Calculated properties

Crystal & Case & Functional & Remark & Result \\
\hline
hydroxylated MgO(111), with 13.1 bridging OH per nm² & reaction O-H* + O-Mg(C5H5)* → (O)2Mg* + CpH (later ligand exchange; following O-H* + MgCp2 → O-Mg(C5H5)* + CpH; the grafted Mg is bonded to one O and two OH of the surface), 0.91 nm² cell & r2SCAN+rVV10 & - & zero-point vibrational energy (ZPVE) correction to the reaction energy for forming the separated products -0.01 eV \\
otherwise clean Si(001)-(2×1) surface & reaction Br* + H* → HBr(g) (recombinative desorption) at neighbouring atoms of two dimers in one row (Si-Br and Si-H), A = 2.36 nm² per surface cell & r2SCAN+rVV10 & the reference surface relaxed to a lower form & zero-point vibrational energy (ZPVE) correction to the reaction energy for forming the separated products -0.09 eV \\
BPSG dielectric containing three boron and two phosphorus atoms per 14 silicon atoms (represented by Si28B6P4O75) & reaction B-O + NH3 → B-NH2 + H-O of one molecule with one B-O bond, at one B–O–Si linkage of 149° chosen for a low-energy product, scissile bond 1.36 Å, 3 O around the attacked B, 1 B and 1 Si around the leaving O & r2SCAN+rVV10 & the glass is a bond-switching model; other bonds change too & ZPE correction to the reaction energy (from the gas-phase molecule and pristine glass) 0.10 eV \\
otherwise clean Si(001)-2×1 with rebonded SB steps & reaction CH3* + H* → CH4(g) (recombinative desorption) at two neighbouring rebonded atoms at a step's foot (Si-CH3 and Ge-H), 4.73 nm² cell & r2SCAN+rVV10 & other bonds change too; the steps were kept buckled, though a level form with spins is lower in some methods & zero-point vibrational energy (ZPVE) correction to the reaction energy for forming the separated products 0.00 eV \\
bare α-quartz SiO2(0001), closed by siloxane bridges & reaction SiMe3(NMe2) → SiMe3* + NMe2* (dissociative adsorption), A = 1.44 nm² per surface cell & r2SCAN+rVV10 & may be largely strain & zero-point energy correction to the reaction energy from the separated reactants to the product -0.02 eV \\
amorphous HfSiO4 & reaction Si-O + H2O → Si-OH + H-O of one molecule with one Si-O bond, at one 1.61 Å bond picked as typical, with the attacked Si bonded to 4 O, and the leaving O to 1 Si and 2 Hf at angles of 96° and 159° to the bond & r2SCAN+rVV10 & a learned potential made the glass; other bonds change too; the attacked bond doesn't fully break & ZPE correction to the reaction energy (from the gas-phase molecule and pristine glass) 0.13 eV \\
bilayer-stepped 4H-SiC(000-1):H surface & reaction H* + H* → H2(g) (recombinative desorption) at an atom of a step's edge and the lower terrace's nearest (Si-H and C-H), A = 2.62 nm² per surface cell & r2SCAN+rVV10 & a state with two lone dangling bonds may have a lower, spin-polarized form & zero-point vibrational energy (ZPVE) correction to the reaction energy for forming the separated products -0.28 eV \\
α-phase Al2O3(0001) surface after hydroxylation, with an areal density of bridging OH of 15.3 nm⁻² & reaction O-H* + (O)2MoCl3* → (O)3MoCl2* + HCl (later ligand exchange; following O-H* + MoCl5 → O-MoCl4* + HCl and then O-H* + O-MoCl4* → (O)2MoCl3* + HCl; the grafted Mo is bonded to two O and one OH of the surface), A = 1.37 nm² per surface cell & r2SCAN+rVV10 & the initial surface has a lower form & zero-point vibrational energy (ZPVE) correction to the reaction energy for forming the separated products -0.16 eV \\
amorphous Si3N4 with 4.3 NH2 and 4.3 NH per nm² & etch step (*N)3Si(NH2) + HF(g) + HF(g) → (*N)2SiF(NH2) + *NH + HF(g) (HF breaking the Si-N back bond, with a second HF as the proton's relay), at the Si that starts bonded to N at 1.72, N at 1.75, N at 1.77 and N at 1.77 Å, whose 1.77 Å bond breaks, 1.16 nm² cell & r2SCAN+rVV10 & its edge-sharing tetrahedra may be unusually reactive; one patch of a glass that a learned potential made; one site of one small amorphous model; the surface is metastable, as it has a lower form & zero-point vibrational energy (ZPVE) correction to the reaction energy, with reactants and products at infinite separation 0.13 eV \\
bare Al(111) & reaction MoO2Cl2 → MoO2Cl* + Cl* (dissociative adsorption), 1.10 nm² cell & r2SCAN+rVV10 & a structure isn't fully relaxed & zero-point energy correction to the reaction energy from the separated reactants to the product 0.00 eV \\
Mo(110) with 3.6 Cl per nm² on its terrace & etch step *MoCl4 + *Cl → MoCl5(g) (the Mo is an adatom, and takes Cl from the terrace), 1.12 nm² cell & r2SCAN+rVV10 & the open-shell product is less sure & zero-point energy correction to the reaction energy, products separated -0.03 eV \\
clean m-HfO2(-111) & ligand transfer O* + SO2Cl2 → O-SO2Cl* + Cl*, which hands Cl to a top Hf atom (originally bonded to 6 O), surface area of 1.31 nm² per cell & r2SCAN+rVV10 & the ligand ends on another atom & zero-point energy correction to the reaction energy, from separated reactants to product 0.07 eV \\